Computed values

SevenNet-0 (machine-learned potential) run on HgMgTlY (F4̄3m, no. 216) finished: lowest zone-center optical phonon frequency (negative if imaginary) = 59.18 1/cm